First-principles data

[BEEF-vdW, on RPBE's structures] monoclinic Zr2Ti2N3(31-1) surface (C2/m): E_ads(H) from BEEF-vdW = -0.79 eV
[BEEF-vdW, on RPBE's structures] 1T-TiTe2 (P-3m1), (0001) surface: E_ads(H) from BEEF-vdW = 0.91 eV
[BEEF-vdW, on RPBE's structures] triclinic Pd13Si2(11-2) surface (P-1): E_ads(H) from BEEF-vdW = -0.41 eV, E_ads(O) from BEEF-vdW = 0.47 eV, BEEF-vdW adsorption energy of H relative to that of O = -0.88 eV
[BEEF-vdW, on RPBE's structures] rhombohedral Sc4Pd3In(11-20) surface (R-3m): E_ads(H) from BEEF-vdW = -0.58 eV, E_ads(O) from BEEF-vdW = -2.62 eV, BEEF-vdW adsorption energy of H relative to that of O = 2.03 eV
[BEEF-vdW, on RPBE's structures] tetragonal Ti3Ge2(110) surface (P4/mbm), slab: large: E_ads(H) from BEEF-vdW = -1.11 eV
[BEEF-vdW, on RPBE's structures] triclinic Cu19Sn16(01-1) surface (P1): E_ads(H) from BEEF-vdW = 0.07 eV
[BEEF-vdW, on RPBE's structures] Ta5Ga3B (P63/mcm), (10-10) surface: E_ads(H) from BEEF-vdW = -0.76 eV
[BEEF-vdW, on RPBE's structures] CsNi2As2 (C2/m), (001) surface (remark: relaxed again to a volume 8% larger than its try's): E_ads(H) from BEEF-vdW = 0.64 eV, E_ads(S) from BEEF-vdW = -0.75 eV, BEEF-vdW adsorption energy of H relative to that of S = 1.39 eV
[BEEF-vdW, on RPBE's structures] orthorhombic Cr3GeC(130) surface (Cmcm): E_ads(H) from BEEF-vdW = -0.56 eV
[BEEF-vdW, on RPBE's structures] cubic Cu3AsS4(110) surface (P-43m): E_ads(H) from BEEF-vdW = -0.46 eV, adsorption energy ΔE_ads of CO calculated with the BEEF-vdW functional = -0.53 eV, hydrogen adsorption energy minus CO adsorption energy calculated with the BEEF-vdW functional = 0.07 eV
[BEEF-vdW, on RPBE's structures] cubic Hf2TaN4(100) surface (Fd-3m): E_ads(H) from BEEF-vdW = -0.67 eV
[BEEF-vdW, on RPBE's structures] Y2Ni4Ga3 (Cmce), (021) surface: E_ads(H) from BEEF-vdW = -0.63 eV, adsorption energy ΔE_ads of CO calculated with the BEEF-vdW functional = -1.82 eV, hydrogen adsorption energy minus CO adsorption energy calculated with the BEEF-vdW functional = 1.19 eV